Simulation summary

Compound	Symmetry	System	Theory	Direction-averaged surface stress (tensile positive) [N/m]
GeNb3S6(0001) slab	P63/mcm	terminated by half a layer of Ge, with 3 S beneath	r2SCAN	-0.1
Fe5Ni3	Cmmm	(110) surface, ending in half a plane of FeNi over Fe	r2SCAN	1.2
V3CP(130) slab	Cmcm	P-terminated, with V beneath	r2SCAN	2.7
Zr2TiAg(101) slab	P4/mmm	terminated by half a layer of Ti, with Zr beneath	r2SCAN	2.0
Cd3Se2S(010) slab	Cc	Cd2SeS-terminated, with Cd2Se2 beneath	r2SCAN+rVV10	0.2
Pb7SnTe8(110) slab	Fm-3m	terminated by half a layer of Pb4Te4, with Pb3SnTe4 beneath	r2SCAN+rVV10	0.1
YGe2(110) slab	Cmcm	Y-terminated, with Ge beneath	r2SCAN	0.2
CaCuSb(10-10) slab	P63/mmc	terminated by Cu (out of CuSb), with Sb (out of CuSb) and 2 Ca beneath	r2SCAN	-0.3